Within TASK, RbMnBiCl6 (space group P312) (remark: doubtful) is found to have a CBM effective mass of 2.19 m_0.

KLiZn3O4 (space group Cm) was studied in r2SCAN, where its CBM effective mass equals 0.32 m_0.

Within PBEsol, zircon-type LuVO4 (space group I41/amd) (+1.5% biaxial strain in the (001) plane) is found to have a CBM effective mass of 1.11 m_0.

TlF (space group Fm-3m) was studied in LDA, where its CBM effective mass equals 0.22 m_0.

Within r2SCAN+rVV10, Pb3As2O8 (space group C2/m) (at the lattice parameters of Pb3P2O8) (remark: doubtful) is found to have a CBM effective mass of 0.59 m_0.

Within r2SCAN+D4, MgCdHgTe3 (space group C2221) is found to have a CBM effective mass of 0.10 m_0.

LiAlHf2O6 (space group Pmm2) (at the lattice parameters of LiAlTi2O6) was studied in r2SCAN, where its CBM effective mass equals 0.53 m_0.

MgZn5Se2Te4 (space group P3m1) (+1.2% biaxial strain in the (0001) plane) was studied in PBEsol, where its CBM effective mass equals 0.11 m_0.

NaBrF2 (space group R-3m) (P = 15 GPa) was studied in PBEsol+D3 (remark: doubtful: the gap is so narrow that the bands may be inverted), where its CBM effective mass equals 0.71 m_0.

Within HSE06, InAl2P2As (space group P3m1) is found to have a CBM effective mass of 0.38 m_0.

KYIn2Cl6 (space group R3) ([1-100], [0001] shear strain component = +3%) was studied in HSE06 (remark: doubtful), where its CBM effective mass equals 0.89 m_0.

Within PBEsol, Mg3OSe2 (space group Immm) is found to have a CBM effective mass of 0.17 m_0.

Cs2InH4F (space group P4/mmm) was studied in mTASK, where its CBM effective mass equals 0.56 m_0.

BaAgAuSiTe3Se (space group P1) was studied in TASK, where its CBM effective mass equals 0.44 m_0.

Within LDA, GeBr4 (space group C2/c) (P = 8 GPa) is found to have a CBM effective mass of 0.99 m_0.

CF3I (space group Cmce) (at 1 GPa) was studied in HSE06+D3(BJ), where its CBM effective mass equals 6.16 m_0.